Calculated properties

We ran the Bethe-Salpeter equation (on r2SCAN's bands) on ZrGe₂TeF₆ (Amm2) and found that its binding energy of the lowest singlet exciton by the Bethe-Salpeter equation is 0.496 eV and its height of the lowest singlet exciton above the lowest triplet is 174.1 meV.